When a surface Co atom (bonded to 9 Co, and to Cl and Mo of the adsorbate; 0.2 Å above the adsorbate-free surface's top heavy atom) beside the adsorbed product of the step MoO2Cl2 → MoOCl2* + O* on bare Co(0001) (coverage 1.19 per nm²) is calculated with r2SCAN+rVV10 (remark: the product may have lower forms), the shortest bond length Co-Co is 2.46 Å, the longest bond length Co-Co is 2.55 Å, the bond length Co-Cl (to the adsorbate) is 2.37 Å and the bond length Co-Mo (to the adsorbate) is 2.73 Å.